DFT results

At the r2SCAN+rVV10 level, 1T-HfS2 shows an energy of formation of -1.82 eV/atom. According to r²SCAN, Ag1 Ir3 La6 in No. 8 has an energy of formation of -0.59 eV/atom. According to r²SCAN, Be1 Mg1 Se2 in No. 122 has an energy of formation of -1.16 eV/atom. At the r²SCAN level, the (11-23) surface of Sn15GeS32 in R-3m shows a surface energy of 0.44 J/m2. At the HSE06 level, As4 Cd1 Ge2 Zn1 in No. 82 shows a computed least direct gap of 0.68 eV, a computed band gap with spin-orbit coupling of 0.60 eV, a density of 5.38 g/cm³ and an energy above competing phases of 9 meV/atom. According to r²SCAN, Mg17GaAl11H in P1 (no spin) has a volume of 19.1 Å³/atom. According to r2SCAN+rVV10, Bi2 O1 Sr3 in No. 55 has a volume of 30.5 Å³/atom. According to r²SCAN, the (131) Gd1 Ni1 Si2 surface in No. 63 has a work function of 3.97 eV. According to HSE06, Ge2 Te3 in No. 162 has a computed least direct gap of 0.90 eV. According to r²SCAN, the (112) Cu1 Ir2 Tb2 surface in No. 71 has a work function of 3.56 eV. According to r²SCAN, C2 Ta2 Zr1 in No. 166 has a volume of 13.5 Å³/atom. At the r²SCAN level, Mg2 Se4 Sn1 in No. 62 shows a bulk modulus of 46 GPa. According to r2SCAN+rVV10, Ge2SiSe6 in C2/c has a volume of 26.7 Å³/atom. According to r2SCAN+rVV10, Cd2 Ga2 Se5 in No. 4 has a density of 5.44 g/cm³, an energy above competing phases of 5 meV/atom and a cohesive energy of 3.20 eV/atom. At the r²SCAN level, Ba1 F7 Ga1 Mn1 in No. 15 shows a largest atomic moment of 4.20 μB, a magnetisation of 0.00 T and a lead of parallel spins over the best other order of -11 meV per magnetic atom. At the r²SCAN level, Ba1 Cu1 La1 S3 in No. 62 shows a density of 5.07 g/cm³, an energy above competing phases of -49 meV/atom and a cohesive energy of 5.12 eV/atom. At the HSE06 level, Y4Zr3O12 in P-1 shows a computed least direct gap of 5.96 eV and a computed band gap with spin-orbit coupling of 5.83 eV. According to r²SCAN, Co2 Fe1 Mn1 in No. 225 has a bulk modulus of 200 GPa. At the HSE06 level, Ni1 Se1 Sn1 in No. 198 shows a computed band gap of 0.00 eV. According to r²SCAN, Li2B in P-3m1 has a net moment of 0.00 μB/atom. According to r2SCAN+rVV10, the neutral Cd vacancy in ordered CdTe0.25S0.75 in No. 121 has a change of the net moment by a vacancy of 0.00 μB. According to optB86b-vdW, O8 W2 Zr1 in No. 12 has a density of 6.01 g/cm³ and an energy above competing phases of 58 meV/atom. Measurements on O8 W2 Zr1 (P213) find a density of 5.072 g/cm³. According to r²SCAN, B4 La2 O9 in No. 2 has a depth of the self-trapped hole's level of 2.19 eV and a hole self-trapping energy of 0.886 eV. According to r2SCAN (on a learned potential's structures, which DFT didn't relax again where its forces were small, with any size correction from that potential's own relaxations), GdGaO3 in Pnma (remark: here with no correction for the supercell's size) has a migration barrier for O by vacancies along the easiest path of 0.52 eV.